Simulation summary

- ZrTiS4 (space group P-3m1), V substituting for Ti, 1 in 4: rVV10+U (remark: doubtful: the moment doesn't fit the electron count, so bands are partly filled on this k-mesh) net μ<sub>spin</sub> per cell 1.732 μB, max. atomic spin moment m<sub>s</sub> 1.768 μB